crystal & symmetry & functional & remark & mixing enthalpy with respect to P4/nmm TaNS and P4/nmm TaNSe [meV per atom] \\
\hline
ordered TaNSe₀.₅S₀.₅ & P4mm & GGA-PBE & doubtful: it includes the strain energy of another functional's geometry & 9.424 \\